Calculated properties

| formula | space group | functional | volume [Å³/atom] |
|---|---|---|---|
| ScGaN2 | R-3m | GGA-PBEsol | 10.3 |